Calculated properties

Formula & Space group & Case & Functional & Remark & Result & expt. \\
\hline
Ta2RuCo3Ni2 & Cmmm & - & r2SCAN & - & unit-cell edge length a 7.351 Å; unit-cell parameter b 7.409 Å; c-axis lattice parameter 3.660 Å; density 12.61 g/cm³; average nearest-neighbor distance ⟨d_NN⟩ 2.574 Å & - \\
WRu2Ni3Al4 & P4mm & under uniaxial strain of +1% in the [110] direction & PBEsol & - & electronic density of states near the Fermi level (within about 0.2 eV) 0.616 states/eV per atom; uniaxial stress (tension positive) 2.556 GPa & - \\
ordered Si0.5Ge0.3Sn0.2 & Cm & - & r2SCAN & - & electron effective mass m* 0.24 m_e & - \\
Ca2ZnNSb & P21/m & +0.5% biaxial strain parallel to (100) & PET-OMAD-S (machine-learned potential) & - & E(ε) − E(0) 0.361 meV/atom; half-trace of the in-plane stress tensor (compression negative) 0.518 GPa & - \\
SmAg2Ge2 & I4/mmm & -1% biaxial strain parallel to (001) & PBEsol & - & electronic density of states near the Fermi level (within about 0.2 eV) 2.348 states/eV per atom; degree of spin polarisation around E_F 88.30 %; maximum atom-resolved spin moment 5.409 μ_B; E(ε) − E(0) 1.697 meV/atom; half-trace of the in-plane stress tensor (compression negative) -1.148 GPa & - \\
GeSeO & P31 & - & PBEsol & - & electron effective mass m* 0.32 m_e & - \\
SnS2 & R-3m & constrained to the SnSe2 lattice & HSE06+D3(BJ) & - & computed bandgap energy 2.1 eV & SnS2 (P-3m1): band gap 2.28 eV (single crystal, p-type, halogen-free vapor transport, 5% excess sulfur) \\
Ta4W5 & P-3m1 & - & WC & - & electronic density of states near the Fermi level (within about 0.2 eV) 0.618 states/eV per atom & - \\
Sc3TlO & Pm-3m & - & PBEsol & - & ΔH_f -1.5 eV per atom & - \\
D019 Ni3In & - & +1.5% biaxial strain parallel to (0001) & CHGNet 0.3.0 (machine-learned potential) & - & E(ε) − E(0) 3.413 meV/atom; half-trace of the in-plane stress tensor (compression negative) 2.499 GPa & - \\
Mg4BiSe2Cl & I4/mmm & - & MACE-MPA-0 (machine-learned potential) & - & wavenumber of the lowest-lying optical phonon at the Brillouin zone centre (negative if imaginary) 42.47 cm-1 & - \\
Zr2O & P-3m1 & - & SevenNet-l3i5 (machine-learned potential) & doubtful: it relaxed to a cell whose proportions differ from the given one's by over 8% & ΔH_f -1.7 eV per atom & - \\
K3SeF & Pm-3m & constrained to the K3TeF lattice & r2SCAN & - & average nearest-neighbor distance ⟨d_NN⟩ 2.846 Å; mean Se-site bond distance (CN = 12) 3.717 Å & - \\
Co3Pd2Si5 & C2/m & - & r2SCAN & - & mean Pd-site bond distance (CN = 12) 2.742 Å & - \\
33R-SiC & R3m & +2.4% biaxial strain in the (10-10) plane, other dimensions held & r2SCAN & - & electron effective mass m* 0.48 m_e & unstrained SiC (alpha, wurtzite, P63mc): electron mass 0.6 m_e (300 K) \\
Ti3Fe4Ga & P4/mmm & - & TM & doubtful & electronic density of states near the Fermi level (within about 0.2 eV) 0.486 states/eV per atom & - \\
KTaSe2 & P63/mmc & - & MACE-MPA-0 (machine-learned potential) & - & bulk modulus 60 GPa & - \\
SnTe & Pnma & shear strain of +1.8% between the [010] and [001] directions & rev-vdW-DF2 & - & E(ε) − E(0) 1.263 meV/atom; shear stress 0.699 GPa & - \\
Na4CdAs2 & R-3m & - & PET-OMAD-S+D3(BJ) (machine-learned potential) & - & elastic stiffness constant C44 6.35 GPa; ν_VRH 0.288; v_L (polycrystal) 3.525 km/s; transverse sound velocity v_t of the polycrystalline aggregate 1.922 km/s; Debye temperature from elastic constants 214.6 K & - \\
ordered SbGaS0.5Se2.5 & Cm & - & r2SCAN+D3(BJ) & - & directionally averaged hole effective mass (harmonic mean) 0.436 m_e & - \\
LaScSb & I4/mmm & - & optB86b-vdW+U & - & electronic density of states near the Fermi level (within about 0.2 eV) 1.470 states/eV per atom & - \\
SrLa2TiO6 & R-3 & - & PBEsol & - & bulk modulus 104 GPa & - \\
C4H5F2NO2 & P21/c & 3 GPa & r2SCAN & - & electron effective mass m* 3.76 m_e & - \\
Cd4ZnS5 & R3m & +2.4% biaxial strain in the (0001) plane & HSE06 & - & computed bandgap energy 2.1 eV & - \\